{"compound": "Ge–Si bond-breaking step in the wet etching of SiGe (modeled by the Ge(SiH3)(OH)2-SiH3 cluster) by aqueous HF with acetic acid", "system": "1 M pre-complexed etchant, +3 explicit H2O, associative route", "method": "ωB97M-V/C-PCM//B3LYP-D4", "remark": "this method missed its lab check; ωB97M-V's barriers for Ge and SiGe are far above those from measured etch rates", "Gibbs energy barrier at 25 °C (largest rise from the reactants or any minimum reached first) [kJ/mol]": 154.0, "log10 of the Eyring rate per bond in s⁻¹ (25 °C, 1 mol/L of preassociated etchant)": -14.2}
{"compound": "aqueous scission of the germanium–oxygen bond in GeCl3-OGeH3 (a molecular model for GeO2) by HF in the presence of H3O⁺", "system": "1 M pre-complexed etchant, +3 explicit H2O, associative route", "method": "LC-ωPBE-D3(BJ)/SMD//B3LYP-D4", "remark": "this method missed its lab check", "Gibbs energy barrier at 25 °C (largest rise from the reactants or any minimum reached first) [kJ/mol]": 53.7, "log10 of the Eyring rate per bond in s⁻¹ (25 °C, 1 mol/L of preassociated etchant)": 3.4}
{"compound": "aqueous cleavage of the Si-O bond of SiF2-O in the ring SiF2O(SiH2O)4 (a cluster model of SiO2) by F⁻", "system": "3 additional explicit water molecules, 1 M etchant, associative pathway, not the lowest path found", "method": "PBE0-D3(BJ)/SMD//B3LYP-D4", "remark": "this method missed its lab check", "Gibbs energy barrier at 25 °C (largest rise from the reactants or any minimum reached first) [kJ/mol]": 47.5}
{"compound": "the aqueous cleavage of the Zr-O bond of Zr(OH)3-OSi(OH)3 (a cluster model of a silicate of Zr) by H2O2 (keeping its O-O bond)", "system": "3 further explicit waters, etchant at 1 mol/L, a path on which the metal first binds the new group", "method": "PBE0-D3(BJ)/SMD//B3LYP-D4", "remark": "this method missed its lab check; the metal has fewer neighbors than in many solids, so may react far more easily than its film; the metal may hold too few waters; ωB97M-V's barriers on metals are below measured ones; forms with a further bridge, which can be much lower, were left out", "Gibbs energy barrier at 25 °C (largest rise from the reactants or any minimum reached first) [kJ/mol]": 38.2, "log10 of the Eyring rate per bond in s⁻¹ (25 °C, 1 mol/L of etchant)": 6.1}
{"compound": "Si-O bond scission in Si(CH3)3-OSiH3 (low-k SiCOH cluster model) by aqueous F⁻ in the presence of NH4⁺", "system": "+3 explicit H2O, [preassociated etchant] = 1 M, direct path, no adduct, not the lowest found", "method": "ωB97M-V/SMD//B3LYP-D4", "remark": "this method missed its lab check", "Gibbs energy barrier at 25 °C (largest rise from the reactants or any minimum reached first) [kJ/mol]": 83.2}
{"compound": "wet-etch step in which NH3 in water breaks the Si-O bond of the SiO2 cluster model Si(OSiH3)F2-OSiH3", "system": "associative attack at 1 molar etchant, with 3 more water molecules included explicitly", "method": "PBE0-D3(BJ)/SMD//B3LYP-D4", "remark": "this method missed its lab check", "Gibbs energy barrier at 25 °C (largest rise from the reactants or any minimum reached first, even off the path) [kJ/mol]": 63.7, "log10 of the Eyring rate per bond in s⁻¹ (25 °C, 1 mol/L of etchant)": 1.6}
{"compound": "aqueous cleavage of the Ga-O bond of [Ga(H2O)5-OH2]³⁺ by water", "system": "extra explicit H2O: 3, medium: pure water, reaction: water exchange", "method": "LC-ωPBE-D3(BJ)/SMD//B3LYP-D4", "remark": "this method missed its lab check; continuum solvation is poor at so high a charge; ωB97M-V's barriers on metals are below measured ones", "Gibbs energy barrier at 25 °C (largest rise from the reactants or any minimum reached first) [kJ/mol]": 47.6, "log10 of the Eyring rate per bond in s⁻¹ (25 °C, in pure water)": 4.5}
{"compound": "reaction in water of the OH⁻ anion with the silicon nitride model compound Si(NH2)2F-NHSiH3 to break the Si–N bond", "system": "associative attack at 1 molar etchant, with 2 more water molecules included explicitly", "method": "ωB97M-V/SMD//B3LYP-D4", "remark": "this method missed its lab check; ωB97M-V's Si-N barriers are far below those from measured etch rates", "Gibbs energy barrier at 25 °C (largest rise from the reactants or any minimum reached first) [kJ/mol]": 49.4, "log10 of the Eyring rate per bond in s⁻¹ (25 °C, 1 mol/L of etchant)": 4.1, "log10 of the second-order Eyring rate constant per bond in L mol⁻¹ s⁻¹ (25 °C, dilute limit)": 4.1}
{"compound": "Si–C cleavage reaction of Si(OH)3-CH2SiH3 (a cluster modeling SiC or SiCO) with H3PO4 in water", "system": "dissociative reaction path, 1 M etchant, 3 added explicit waters", "method": "ωB97M-V/SMD//B3LYP-D4", "remark": "this method missed its lab check", "Gibbs energy barrier at 25 °C (largest rise from the reactants or any minimum reached first) [kJ/mol]": 147.5, "log10 of the Eyring rate per bond in s⁻¹ (25 °C, 1 mol/L of etchant)": -13.0, "log10 of the second-order Eyring rate constant per bond in L mol⁻¹ s⁻¹ (25 °C, dilute limit)": -13.0}
{"compound": "wet-etch reaction in which liquid water breaks the Si-Si bond of silicon modeled as a Si(SiH3)2(OH)-SiH3 cluster", "system": "in pure water, 3 extra waters treated explicitly, direct reaction without adduct formation, not the most favorable pathway found", "method": "ωB97M-V/C-PCM//B3LYP-D4", "remark": "this method missed its lab check", "Gibbs energy barrier at 25 °C (largest rise from the reactants or any minimum reached first) [kJ/mol]": 118.9}
{"compound": "the aqueous cleavage of the Si-Ge bond of SiH(SiH3)2-GeH3 (a cluster model of SiGe) by HF", "system": "3 further explicit waters, etchant at 1 mol/L, associative path", "method": "ωB97M-V/C-PCM//B3LYP-D4", "remark": "this method missed its lab check; ωB97M-V's barriers for Ge and SiGe are far above those from measured etch rates", "Gibbs energy barrier at 25 °C (largest rise from the reactants or any minimum reached first) [kJ/mol]": 123.6, "log10 of the Eyring rate per bond in s⁻¹ (25 °C, 1 mol/L of etchant)": -8.9}
{"compound": "the aqueous cleavage of the P-O bond of PO(OH)2-OPO(OH)2 (a cluster model of phosphosilicate glass) by HF", "system": "3 further explicit waters, etchant at 1 mol/L, associative path", "method": "r2SCAN-D4/SMD//B3LYP-D4", "remark": "this method missed its lab check", "Gibbs energy barrier at 25 °C (largest rise from the reactants or any minimum reached first) [kJ/mol]": 84.4, "log10 of the Eyring rate per bond in s⁻¹ (25 °C, 1 mol/L of etchant)": -2.0}
{"compound": "the aqueous cleavage of the Si-O bond of SiH(OH)2-OSiH3 (a cluster model of hydrogen silsesquioxane) by OH⁻", "system": "3 further explicit waters, etchant at 1 mol/L, associative path", "method": "r2SCAN-D4/SMD//B3LYP-D4", "remark": "this method missed its lab check", "Gibbs energy barrier at 25 °C (largest rise from the reactants or any minimum reached first) [kJ/mol]": 51.6, "log10 of the Eyring rate per bond in s⁻¹ (25 °C, 1 mol/L of etchant)": 3.8}
{"compound": "aqueous oxidation of the Si-C bond of Si(OSiH3)3-CH3 (a cluster model of a low-k organosilicate) by HO2⁻", "system": "multistep oxidation in 1 M etchant with 3 extra explicit solvent waters", "method": "ωB97M-V/C-PCM//B3LYP-D4", "remark": "this method missed its lab check; probably too high, as this functional overestimates saddles with a long O-O bond", "Gibbs energy barrier at 25 °C (largest rise from the reactants or any minimum reached first) [kJ/mol]": 116.4, "log10 of the Eyring rate per bond in s⁻¹ (25 °C, 1 mol/L of etchant)": -7.6}
{"compound": "the aqueous cleavage of the Si-N bond of Si(NH2)3-NH2 (a cluster model of silicon nitride) by water (helped by H2SO4)", "system": "3 further explicit waters, etchant at 1 mol/L, its parts already together, associative path", "method": "PBE0-D3(BJ)/SMD//B3LYP-D4", "remark": "this method missed its lab check; ωB97M-V's Si-N barriers are far below those from measured etch rates", "Gibbs energy barrier at 25 °C (largest rise from the reactants or any minimum reached first, even off the path) [kJ/mol]": 45.7, "log10 of the Eyring rate per bond in s⁻¹ (25 °C, 1 mol/L of preassociated etchant)": 4.8}
{"compound": "the aqueous cleavage of the Ge-O bond of Ge(OH)3-OSi(OH)3 (a cluster model of SiGe's oxide) by water", "system": "3 further explicit waters, in pure water, an alternative to the lowest path found, associative path", "method": "PBE0-D3(BJ)/SMD//B3LYP-D4", "remark": "this method missed its lab check", "Gibbs energy barrier at 25 °C (largest rise from the reactants or any minimum reached first) [kJ/mol]": 45.2}
{"compound": "aqueous cleavage of the Si-O bond of Si(OH)-O at a bridgehead of the cage Si(OSiH2O)3SiH (a cluster model of SiO2) by HF", "system": "associative attack at 1 molar etchant, with 3 more water molecules included explicitly", "method": "PBE0-D3(BJ)/SMD//B3LYP-D4", "remark": "this method missed its lab check", "Gibbs energy barrier at 25 °C (largest rise from the reactants or any minimum reached first) [kJ/mol]": 61.9, "log10 of the Eyring rate per bond in s⁻¹ (25 °C, 1 mol/L of etchant)": 2.0}
{"compound": "the aqueous cleavage of the Ge-S bond of Ge(OH)3-SGeH3 (a cluster model of sulfur-passivated germanium) by HCl", "system": "3 further explicit waters, etchant at 1 mol/L, its parts already together, an alternative to the lowest path found, direct path with no adduct", "method": "ωB97M-V/C-PCM//B3LYP-D4", "remark": "this method missed its lab check", "Gibbs energy barrier at 25 °C (largest rise from the reactants or any minimum reached first) [kJ/mol]": 69.1}
{"compound": "oxidation of the Si–Sn bond in the SiGeSn cluster model SiF3-SnH3 by HO2⁻ in water", "system": "3 further explicit waters, etchant at 1 mol/L, a second alternative to the lowest path found, multistep oxidation", "method": "ωB97M-V/SMD//B3LYP-D4", "remark": "this method missed its lab check; rough, as a constrained structure stands in for a saddle", "Gibbs energy barrier at 25 °C (largest rise from the reactants or any minimum reached first) [kJ/mol]": 42.1}
{"compound": "Si-O bond-breaking reaction of the SiON model cluster Si(NH2)(OH)2-OSiH3 by acid hydrolysis with H3O⁺ as the aqueous etchant", "system": "3 additional explicit water molecules, 1 M etchant, associative pathway, not the lowest path found", "method": "ωB97M-V/C-PCM//B3LYP-D4", "remark": "this method missed its lab check", "Gibbs energy barrier at 25 °C (largest rise from the reactants or any minimum reached first) [kJ/mol]": 36.5}
{"compound": "aqueous cleavage of the Si-Si bond of Si(BH3⁻)(SiH3)(OH)-SiH3 (a cluster model of silicon with boron) by water", "system": "in pure water, 3 extra waters treated explicitly, direct reaction without adduct formation, not the most favorable pathway found", "method": "LC-ωPBE-D3(BJ)/SMD//B3LYP-D4", "remark": "this method missed its lab check", "Gibbs energy barrier at 25 °C (largest rise from the reactants or any minimum reached first) [kJ/mol]": 133.4}
{"compound": "wet-etch step in which HCl in water breaks the Y-O bond of the Y2O3 cluster model Y(OH)2(H2O)-OY(OH)2(H2O)", "system": "3 extra explicit H2O, [preassociated etchant] = 1 M, via initial coordination of the entering group to the metal", "method": "ωB97M-V/SMD//B3LYP-D4", "remark": "this method missed its lab check; the metal has fewer neighbors than in many solids, so may react far more easily than its film; the metal may hold too few waters; ωB97M-V's barriers on metals are below measured ones; forms with a further bridge, which can be much lower, were left out", "Gibbs energy barrier at 25 °C (largest rise from the reactants or any minimum reached first) [kJ/mol]": 55.5, "log10 of the Eyring rate per bond in s⁻¹ (25 °C, 1 mol/L of preassociated etchant)": 3.1}
{"compound": "wet-etch step in which H3PO4 in water breaks the In-O bond of the In2O3 cluster model In(OH)2(H2O)-OIn(OH)2(H2O)", "system": "with 3 extra explicit water molecules and 1 M etchant, route where the new group first attaches to the metal", "method": "ωB97M-V/SMD//B3LYP-D4", "remark": "this method missed its lab check; the metal has fewer neighbors than in many solids, so may react far more easily than its film; the metal may hold too few waters; ωB97M-V's barriers on metals are below measured ones; forms with a further bridge, which can be much lower, were left out", "Gibbs energy barrier at 25 °C (largest rise from the reactants or any minimum reached first) [kJ/mol]": 31.8, "log10 of the Eyring rate per bond in s⁻¹ (25 °C, 1 mol/L of etchant)": 7.2}
{"compound": "aqueous-phase scission of the silicon–germanium bond in Si(GeH3)2(OH)-GeH3 (a molecular model for SiGe) by the OH⁻ ion", "system": "associative attack at 1 molar etchant, with 3 more water molecules included explicitly", "method": "ωB97M-V/SMD//B3LYP-D4", "remark": "this method missed its lab check; ωB97M-V's barriers for Ge and SiGe are far above those from measured etch rates", "Gibbs energy barrier at 25 °C (largest rise from the reactants or any minimum reached first) [kJ/mol]": 59.0, "log10 of the Eyring rate per bond in s⁻¹ (25 °C, 1 mol/L of etchant)": 2.5, "log10 of the second-order Eyring rate constant per bond in L mol⁻¹ s⁻¹ (25 °C, dilute limit)": 5.3}